Calculated properties

Within r2SCAN meta-GGA, Ba3TiO5 (I4/mcm) is found to have a density of 5.64 g/cm^3, an E_hull (compound itself excluded from the hull) of -7 meV/atom and an E_coh per atom of 5.94 eV atom⁻¹. Within HSE06+D3, wurtzite AlAs (#186) is found to have a theoretical band gap Eg of 2.38 eV. Measurements on AlAs (F-43m) find a band gap of 2.16 eV (298 K). Within r2SCAN+rVV10, Sr4Al6O13 (I-43m) is found to have a bulk modulus B of 94 GPa. Within r2SCAN meta-GGA, cubic Sc2IrCu (#225) is found to have a density of 8.58 g/cm^3, an E_hull (compound itself excluded from the hull) of -17 meV/atom, an E_coh per atom of 5.51 eV atom⁻¹ and a total DOS at the Fermi energy of 0.52 per eV per atom.